| crystal | symmetry | system | theory | result | experimental value |
|---|---|---|---|---|---|
| KSnSb | P6_3mc | - | DFT-LDA | Hill shear modulus 14.78 GPa; VRH Young's modulus 37.23 GPa; elastic tensor component C11 49.39 GPa; elastic tensor component C12 16.81 GPa; elastic tensor component C13 17.42 GPa; elastic tensor component C33 33.41 GPa | - |
| ordered Sr0.5Ca0.5H2 | P4/mmm | 1/1 superlattice | GGA-PBE | Hill shear modulus 28.05 GPa; VRH Young's modulus 67.79 GPa; isotropic Poisson ratio (VRH) 0.208; longitudinal sound velocity vl (polycrystalline) 5.645 km/s; S-wave velocity of the polycrystalline material 3.426 km/s; θD from elastic constants 454.5 K | - |
| TaSiC2 | I-42d | - | PET-OMAD-S (machine-learned potential) | Hill shear modulus 69.73 GPa; VRH Young's modulus 188.3 GPa; elastic tensor component C11 303.4 GPa; elastic tensor component C12 178.8 GPa; elastic tensor component C13 167.2 GPa; elastic tensor component C33 264.2 GPa | - |
| 2H-GaAs | - | - | GFN1-xTB (tight binding) | Hill shear modulus 28.91 GPa; VRH Young's modulus 73.67 GPa; elastic tensor component C11 96.62 GPa; elastic tensor component C12 36.64 GPa; elastic tensor component C13 26.47 GPa; elastic tensor component C33 117.4 GPa | GaAs (F-43m): shear modulus = 46.6 GPa, Young's modulus = 119 GPa (single crystal) |
| TaHfVC2 | R3m | - | MACE-MPA-0 (machine-learned potential) | Hill shear modulus 95.46 GPa; VRH Young's modulus 250.3 GPa; elastic tensor component C11 400.9 GPa; elastic tensor component C12 119.0 GPa; elastic tensor component C13 141.8 GPa; elastic tensor component C33 379.9 GPa | - |
| PdPtGeSi | Pmn2_1 | 2/2 superlattice | PET-OMat-S (machine-learned potential) | Hill shear modulus 50.45 GPa; VRH Young's modulus 135.3 GPa | - |
| ordered Si0.375Ge0.375Sn0.25 | Pc | 2/2 superlattice | MACE-MPA-0 (machine-learned potential) | Hill shear modulus 31.24 GPa; VRH Young's modulus 80.59 GPa; isotropic Poisson ratio (VRH) 0.290; empirical Vickers hardness estimate 4.718 GPa; longitudinal sound velocity vl (polycrystalline) 4.859 km/s; S-wave velocity of the polycrystalline material 2.644 km/s | - |
| ZnSnSbAs | P-4 | 2/2 superlattice | PET-MAD-S 1.6 (machine-learned potential) | Hill shear modulus 27.83 GPa; VRH Young's modulus 70.62 GPa; isotropic Poisson ratio (VRH) 0.269; longitudinal sound velocity vl (polycrystalline) 3.964 km/s; S-wave velocity of the polycrystalline material 2.230 km/s; θD from elastic constants 242.6 K | - |
| KLaHfSnO6 | P4/mmm | 2/2 superlattice | MACE-MPA-0+D3(BJ) (machine-learned potential) | Hill shear modulus 88.65 GPa; VRH Young's modulus 225.5 GPa; elastic tensor component C11 304.6 GPa; elastic tensor component C12 79.68 GPa; elastic tensor component C13 99.33 GPa; elastic tensor component C33 320.4 GPa | - |
| CsRbSn2Br6 | P4/mmm | 1/1 superlattice | PET-OMAD-S (machine-learned potential) | Hill shear modulus 8.95 GPa; VRH Young's modulus 23.51 GPa; isotropic Poisson ratio (VRH) 0.314; longitudinal sound velocity vl (polycrystalline) 2.842 km/s; S-wave velocity of the polycrystalline material 1.480 km/s; θD from elastic constants 146.6 K | - |
| Zn4SeSTe2 | P3m1 | 1/1 superlattice | PET-OMat-S (machine-learned potential) | Hill shear modulus 22.46 GPa; VRH Young's modulus 58.71 GPa; elastic tensor component C11 82.79 GPa; elastic tensor component C12 40.02 GPa; elastic tensor component C13 27.54 GPa; elastic tensor component C33 100.4 GPa | - |
| HfNbSi2C4 | P3m1 | 1/1 superlattice | PET-OMat-S (machine-learned potential) | Hill shear modulus 62.47 GPa; VRH Young's modulus 167.2 GPa; largest normal-mode wavenumber at the simulation cell's Brillouin-zone center 791.6 cm^-1 | - |